DFT results

| crystal | space group | theory | remark | formation energy [eV/atom] |
|---|---|---|---|---|
| tetragonal NiCuIn4 | I422, tetragonal | PET-OMat-S (machine-learned potential) | - | -0.1 |
| Ti4ZrS5Se5 | P3m1 | r2SCAN+rVV10 | - | -1.5 |
| rhombohedral Zr3TaC2N2 | R-3m, rhombohedral | PET-OMat-S (machine-learned potential) | - | -1.3 |
| rhombohedral EuAg4Sb2 | R-3m, rhombohedral | MACE-MPA-0 (machine-learned potential) | - | -0.3 |
| PtZn2Al | P4/mmm | hybrid DFT (HSE06) | - | -0.5 |
| Zr3S2Se4 | P-3m1 | rVV10 | - | -1.4 |
| rhombohedral MgCd2ZnTe4 | R3m, rhombohedral | DFT (PBEsol) | - | -0.5 |
| monoclinic In2SnGeTe4 | P2/m, monoclinic | DFT (r2SCAN) | - | -0.2 |
| Mg7Se3Te4 | R3m | hybrid DFT (HSE06) | - | -1.2 |
| trigonal HfZrTiTe6 | P3m1, trigonal | SevenNet-0 (machine-learned potential) | doubtful: it includes the strain energy of another functional's geometry | -0.8 |
| AuGaSe2 | I-42d | r2SCAN+D3(BJ)-ATM | - | -0.4 |
| rhombohedral Pb4ZnS4Se | R3m, rhombohedral | AM05 | doubtful: it includes the strain energy of another functional's geometry | -0.4 |
| KCd2InTeSe3 | Cm | DFT (PBEsol) | - | -0.6 |
| cubic Nb3VFe4Sb4 | P-43m, cubic | DFT (PBEsol) | - | -0.4 |
| monoclinic Mo2S3Se | Pm, monoclinic | r2SCAN+D3(BJ) | - | -1.0 |
| orthorhombic Hf2NbN3 | Immm, orthorhombic | hybrid DFT (HSE06) | - | -1.6 |